DFT results

compound & space group & system & method & remark & result \\
\hline
tetragonal HfTiN$_2$ & P4/mmm & - & r2SCAN & - & rms displacement along one axis at 0 K (Hf) 0.026 Å; rms displacement along one axis at 0 K (Ti) 0.044 Å; rms displacement along one axis at 0 K (N) 0.050 Å \\
epsilon-NiIn & P6/mmm & at 300 K & r2SCAN & - & median free path (heat carriers) 15 nm; median speed (heat carriers) 2.1 km/s; median lifetime (heat carriers) 7.6 ps \\
monoclinic Sr$_5$Ga$_6$O$_{14}$ & P2$_1$/c & - & r2SCAN & - & rms displacement along one axis at 0 K (Sr) 0.043 Å; rms displacement along one axis at 0 K (Ga) 0.038 Å; rms displacement along one axis at 0 K (O) 0.059 Å \\
monoclinic SnTeSe$_4$ & C2/m & conduction electrons & HSE06 + SOC & - & Seebeck coefficient at 300 K (doping 1e+18 per cm³) -445 μV/K; Seebeck coefficient at 300 K (doping 1e+19 per cm³) -254 μV/K; Seebeck coefficient at 300 K (doping 1e+20 per cm³) -109 μV/K; Seebeck coefficient at 300 K (doping 1e+21 per cm³) -28 μV/K \\
ZnS2 & Pa-3 & at 300 K & r2SCAN & - & median free path (heat carriers) 60 nm; median speed (heat carriers) 3.3 km/s; median lifetime (heat carriers) 12 ps \\
tetragonal ZrP$_2$S$_6$ & P4$_2$/m & conduction electrons & r2SCAN + SOC & - & Seebeck coefficient at 900 K (doping 1e+18 per cm³) -648 μV/K; Seebeck coefficient at 900 K (doping 1e+19 per cm³) -450 μV/K; Seebeck coefficient at 900 K (doping 1e+20 per cm³) -261 μV/K; Seebeck coefficient at 900 K (doping 1e+21 per cm³) -111 μV/K \\
La2ScRhO6 & P21/c & electrons & r2SCAN + SOC & - & highest power factor over relaxation time (300 K) 26 ×10¹⁰ W/(m K² s); highest power factor over relaxation time (600 K) 52 ×10¹⁰ W/(m K² s); highest power factor over relaxation time (900 K) 68 ×10¹⁰ W/(m K² s) \\
M′-type SmTaO$_4$ & - & - & r2SCAN & - & rms displacement along one axis at 298 K (Sm) 0.062 Å; rms displacement along one axis at 298 K (Ta) 0.056 Å; rms displacement along one axis at 298 K (O) 0.077 Å \\
tetragonal Zn$_2$PdO$_4$ & P4$_1$22 & at 300 K & r2SCAN & - & frequency below which heat is carried (50%) 51 cm-1; frequency below which heat is carried (90%) 94 cm-1 \\
tetragonal HfTi$_2$Pt$_4$Sb$_4$ & I$\bar{4}$2m & - & r2SCAN & - & largest longitudinal e 0.21 C/m²; largest longitudinal d 1.7 pC/N; largest shear d 3.4 pC/N; size of hydrostatic d 0.0 pC/N; largest longitudinal g 9.5 mV m/N; largest thickness coupling k2 0.1 % \\
orthorhombic GeS2 & Fdd2 & holes & HSE06 + SOC & The holes are so heavy that they may hop rather than move in bands, which the calculation assumes & Seebeck coefficient at 300 K (doping 1e+18 per cm³) 763 μV/K; Seebeck coefficient at 300 K (doping 1e+19 per cm³) 564 μV/K; Seebeck coefficient at 300 K (doping 1e+20 per cm³) 368 μV/K; Seebeck coefficient at 300 K (doping 1e+21 per cm³) 180 μV/K \\
delafossite CuRhO$_2$ & R$\bar{3}$m & conduction electrons & r2SCAN + SOC & The undoped crystal's own electrons and holes change the coefficient by 10 μV/K or more up to 10¹⁹ per cm³ at 900 K, and the second set's often at heavier doping and lower temperature too. Those values hang on the gap, and on giving electrons and holes the same relaxation time. r2SCAN usually makes a gap too narrow. HSE06 gives these bands a gap of 2.26 eV & Seebeck coefficient at 300 K (doping 1e+18 per cm³) -586 μV/K; Seebeck coefficient at 300 K (doping 1e+19 per cm³) -389 μV/K; Seebeck coefficient at 300 K (doping 1e+20 per cm³) -200 μV/K; Seebeck coefficient at 300 K (doping 1e+21 per cm³) -62 μV/K \\
orthorhombic BaCuSn$_2$ & Cmcm & - & PBEsol + SOC & - & root mean square Fermi speed 0.60 ×10⁶ m/s; coupling weighted logarithmic mean phonon energy 8.1 meV; coupling weighted root mean square phonon energy 10 meV; lambda times mean square phonon energy 49 meV²; phonon energy below which half of lambda lies 8.3 meV; highest phonon energy 23 meV \\
CaAl12O19 & P63mc & - & r2SCAN & signs depend on the cell's orientation & ions' part of the Pockels coefficient (r33) 0.73 pm/V; ions' part of the Pockels coefficient (r51) -0.58 pm/V; ions' part of the Pockels coefficient (r13) -0.07 pm/V \\
monoclinic In(SeO$_3$)F & P2$_1$/m & - & HSE06 & - & electronic permittivity 2.96; refractive index 1.72; birefringence 0.226; reflectance below the gap 0.070; electronic polarisability 8.50 Å³ per formula unit \\
TiW7 & Im-3m & - & PBEsol + SOC & - & resistivity rise at 300 K 0.37 % per K; resistivity at 77 K 0.79 μΩ cm; resistivity of 8nm wire along best of three axes at 300 K 26 μΩ cm; current weighted mean free path at 300 K 24 nm; Drude lifetime at 300 K 26 fs; electronic thermal conductivity by Wiedemann Franz at 300 K 120 W/(m K) \\